First-principles data

Q: What does r2SCAN+rVV10 give for Ag2SiSe3 (space group #36)?
A: The formation enthalpy is -0.3 eV per atom.

Task: estimate the r2SCAN+rVV10 result for Si20S39 (space group #1).
Answer: volume 22 Å³ per atom